Task: estimate the r²SCAN result for Ag2Mg3Ca [P6/mmm].
Answer: plasma frequency 5.88 eV, rms Fermi velocity 8.65 ×10⁵ m/s, resistivity times mean free path 13.3 ×10⁻¹⁶ Ω m², lowest plasma frequency 5.13 eV, highest plasma frequency 7.13 eV and resistivity times mean free path along best axis 9.72 ×10⁻¹⁶ Ω m²

Task: estimate the r²SCAN result for CoWP [P21/m].
Answer: plasma frequency 1.84 eV, rms Fermi velocity 2.01 ×10⁵ m/s, resistivity times mean free path 31.7 ×10⁻¹⁶ Ω m², lowest plasma frequency 1.44 eV, highest plasma frequency 2.39 eV and resistivity times mean free path along best axis 19.7 ×10⁻¹⁶ Ω m²